{"compound": "Lu4C3", "space_group": "I-43d", "system": "(100) surface", "method": "DFT (r2SCAN)", "E_surf [J/m2]": 1.76}